First-principles data

bare (0001)-oriented cobalt surface, surface Co atom (bonded to 9 Co, and to O of the adsorbate; 0.1 Å above the adsorbate-free surface's top heavy atom; one of 2 alike) beside intact adsorbed acetylacetone (enol), coverage 1.19 per nm² by r2SCAN ΔSCF on r2SCAN+rVV10 geometries (remark: its lab check passed, but had no case like this; its calibration, in a metal, may not carry over; about the mean of a spin-split line) -> core-level Co 2p3/2 binding energy (from the Fermi level, calibrated to one measured line) 778.29 eV
pristine CoSi2(111) terminated by a complete Si–Co–Si triple layer, surface Co atom (bonded to 7 Si, and to Si of the adsorbate; 0.5 Å below the adsorbate-free surface's top heavy atom) beside reacted SiH2(NEt2)2 (split into C8H21N2Si (on Co and Si) and H (on Co)), coverage 0.91 per nm² by RPBE ΔSCF on r2SCAN+rVV10 geometries (remark: its lab check passed, but had no case like this; its calibration, in a metal, may not carry over; other products may be lower) -> core-level Co 2p3/2 binding energy (from the Fermi level, calibrated to one measured line) 778.90 eV